First-principles data

Task: estimate the r2SCAN result for tetragonal Ba₃Tb₂O₅Cl₂ (I4/mmm).
Answer: average Ba Bader charge 1.57 e, average Tb Bader charge 2.10 e, average O Bader charge -1.45 e and average Cl Bader charge -0.83 e

Task: estimate the r2SCAN result for orthorhombic Nb₂Ge (Pnma).
Answer: average Nb Bader charge 0.67 e and average Ge Bader charge -1.35 e

Q: What does r²SCAN+rVV10 give for orthorhombic LiSn₂Br₆ (Pnnm)?
A: The average Li Bader charge is 0.91 e, the average Sn Bader charge is 1.32 e and the average Br Bader charge is -0.59 e.

Q: What does r2SCAN give for rhombohedral TaV₂W₂ (R3̄m)?
A: The average Ta Bader charge is 0.39 e, the average V Bader charge is 0.70 e and the average W Bader charge is -0.89 e.

Q: What does r2SCAN give for La2Ga2Si (C2/m)?
A: The average La Bader charge is 1.33 e, the average Ga Bader charge is -0.83 e and the average Si Bader charge is -1.01 e.

Q: What does r2SCAN give for hexagonal Sr₄Nb₂O₉ (P6₃/m)?
A: The average Sr Bader charge is 1.63 e, the average Nb Bader charge is 2.78 e and the average O Bader charge is -1.34 e.

Q: What does r2SCAN give for La2Cu4AlSn3 (P-4m2)?
A: The average La Bader charge is 1.50 e, the average Cu Bader charge is -0.64 e, the average Al Bader charge is 0.78 e and the average Sn Bader charge is -0.40 e.

Task: estimate the r2SCAN result for trigonal Cr₃GaCN (P3̄m1).
Answer: average Cr Bader charge 1.19 e, average Ga Bader charge -0.48 e, average C Bader charge -1.49 e and average N Bader charge -1.60 e

Q: What does r2SCAN give for cubic MgMnRuGa (F4̄3m)?
A: The average Mg Bader charge is 1.57 e, the average Mn Bader charge is 0.18 e, the average Ru Bader charge is -1.57 e and the average Ga Bader charge is -0.18 e.

Q: What does r2SCAN give for monoclinic Mg₄NiIn (C2/c)?
A: The average Mg Bader charge is 1.40 e, the average Ni Bader charge is -2.95 e and the average In Bader charge is -2.65 e.

Task: estimate the r²SCAN+rVV10 result for cubic Cs₂KAmCl₆ (Fm3̄m).
Answer: average Cs Bader charge 0.90 e, average K Bader charge 0.84 e, average Am Bader charge 2.00 e and average Cl Bader charge -0.77 e

Q: What does r²SCAN+rVV10 give for RbKPtP2 (Cmcm)?
A: The average Rb Bader charge is 0.76 e, the average K Bader charge is 0.79 e, the average Pt Bader charge is -0.46 e and the average P Bader charge is -0.55 e.